DFT results

The (110) face of dimanganese arsenide (Mn2As) (space group F-43m, #216) (film thickness 3.9 Å) was studied in PBEsol (remark: doubtful), where its D(E) averaged from about 0.2 eV below to about 0.2 eV above EF equals 0.871 states/eV per atom, its near-EF spin polarization equals 9.48 % and its largest local magnetic moment (spin contribution) equals 2.939 μB.
Within r2SCAN, a (11-20)-oriented PtSrBa surface (space group P3m1, #156) (film thickness 11.0 Å) is found to have a D(E) averaged from about 0.2 eV below to about 0.2 eV above EF of 0.430 states/eV per atom.
a (11-20)-oriented CuAu3 surface (space group R-3m, #166) (film thickness 4.3 Å) was studied in HSE06, where its D(E) averaged from about 0.2 eV below to about 0.2 eV above EF equals 0.234 states/eV per atom.
Within r2SCAN, a (010)-oriented Ni5MgP2 surface (space group Immm, #71) (film thickness 12.7 Å) is found to have a D(E) averaged from about 0.2 eV below to about 0.2 eV above EF of 0.585 states/eV per atom.
Within r2SCAN, a film, in (100) orientation, of CuHfSi2 (about 7 Å thick, with gold in place of the outermost copper) is found to have a D(E) averaged from about 0.2 eV below to about 0.2 eV above EF of 0.490 states/eV per atom.
a (100)-oriented BiYLa surface (space group P4/nmm, #129) (film thickness 6.9 Å) was studied in PBEsol, where its D(E) averaged from about 0.2 eV below to about 0.2 eV above EF equals 1.785 states/eV per atom.
Within HSE06, a (110)-oriented Al2Pt3La surface (space group Cmcm, #63) (film thickness 12.7 Å) is found to have a D(E) averaged from about 0.2 eV below to about 0.2 eV above EF of 0.405 states/eV per atom.
Within HSE06, a (001)-oriented Pd2PtLa2 surface (space group Immm, #71) (film thickness 8.0 Å) is found to have a D(E) averaged from about 0.2 eV below to about 0.2 eV above EF of 0.593 states/eV per atom.
A (100) film of Ag3Sn (about 9 Å thick ({11-20} on the underlying hexagonal axes), with Pd for the outermost Ag) was studied in N12 (remark: doubtful), where its D(E) averaged from about 0.2 eV below to about 0.2 eV above EF equals 0.372 states/eV per atom.
Within PBEsol, a (11-20)-oriented GaV2C surface (space group R3m, #160) (film thickness 8.7 Å) is found to have a D(E) averaged from about 0.2 eV below to about 0.2 eV above EF of 0.762 states/eV per atom.
Ni2FeNb (space group I4/mmm, #139) was studied in HSEsol, where its D(E) averaged from about 0.2 eV below to about 0.2 eV above EF equals 0.298 states/eV per atom, its near-EF spin polarization equals -22.26 % and its largest local magnetic moment (spin contribution) equals 2.831 μB.
Within PBEsol, a (001)-oriented Hf2C surface (space group Fd-3m, #227) (film thickness 13.8 Å) is found to have a D(E) averaged from about 0.2 eV below to about 0.2 eV above EF of 0.451 states/eV per atom.
Within LDA, a (100)-oriented GaNi2Pt surface (space group I-4m2, #119) (film thickness 5.6 Å) is found to have a D(E) averaged from about 0.2 eV below to about 0.2 eV above EF of 1.309 states/eV per atom.
Within HSE06, a (110)-oriented ZnAgYLa surface (space group P4mm, #99) (film thickness 7.7 Å) (remark: doubtful) is found to have a D(E) averaged from about 0.2 eV below to about 0.2 eV above EF of 0.726 states/eV per atom.
Within SG4, NiZrSi2 (space group Cmcm, #63) is found to have a D(E) averaged from about 0.2 eV below to about 0.2 eV above EF of 0.213 states/eV per atom.
Within r2SCAN+rVV10, the (100) surface of Co3B (space group Pnma) (12.7 Å film) is found to have a D(E) averaged from about 0.2 eV below to about 0.2 eV above EF of 0.766 states/eV per atom, a near-EF spin polarization of -50.07 % and a largest local magnetic moment (spin contribution) of 1.931 μB.
a (010)-oriented Mo2WNb3 surface (space group Cm, #8) (film thickness 4.8 Å) was studied in r2SCAN, where its D(E) averaged from about 0.2 eV below to about 0.2 eV above EF equals 0.901 states/eV per atom.
GaCuAu2Sc4 (space group R-3m, #166) was studied in HSE06, where its D(E) averaged from about 0.2 eV below to about 0.2 eV above EF equals 0.472 states/eV per atom.
a (10-11)-oriented In2Ti2N surface (space group R-3m, #166) (film thickness 10.8 Å) was studied in r2SCAN, where its D(E) averaged from about 0.2 eV below to about 0.2 eV above EF equals 0.631 states/eV per atom.
The (110) surface of SrLaCoH6 (space group F-43m) (10.3 Å film) was studied in PBEsol, where its D(E) averaged from about 0.2 eV below to about 0.2 eV above EF equals 0.350 states/eV per atom, its near-EF spin polarization equals 24.72 % and its largest local magnetic moment (spin contribution) equals 0.579 μB.
Within HSE06, a (100)-oriented AlZn2SrSi surface (space group I4mm, #107) (film thickness 10.6 Å) is found to have a D(E) averaged from about 0.2 eV below to about 0.2 eV above EF of 0.236 states/eV per atom.
CoFeTaTi (space group F-43m, #216) was studied in vdW-DF2, where its D(E) averaged from about 0.2 eV below to about 0.2 eV above EF equals 0.802 states/eV per atom, its avg. Fermi velocity vF equals 3.359 10⁵ m/s, its near-EF spin polarization equals 55.46 % and its largest local magnetic moment (spin contribution) equals 1.037 μB.
The (001) surface of Rh5CuAl6 (space group Immm) (19.1 Å film) was studied in PBEsol, where its D(E) averaged from about 0.2 eV below to about 0.2 eV above EF equals 0.352 states/eV per atom.
a (100)-oriented In7Pd2Ca surface (space group I4/mmm, #139) (film thickness 9.2 Å) was studied in rev-vdW-DF2 (remark: doubtful), where its D(E) averaged from about 0.2 eV below to about 0.2 eV above EF equals 0.619 states/eV per atom.